Crystal  System  Theory  Remark  Potential energy U, with U = 0 for the slab at rest and the projectile infinitely far away [eV]
F-terminated Si(100)-(2×1) (one F per dimer atom)  one impact of a neutral 25 eV F atom, incident along the normal, aimed at a point 0.1 Å from the highest Si atom, on a line that passes 0.59 Å from F 1.5 Å above the top and 0.10 Å from Si at the top, slab at 0 K, at the moment of the greatest force on the projectile  PBEsol on r2SCAN geometries  not checked against measurements; one trajectory, not a mean  6.29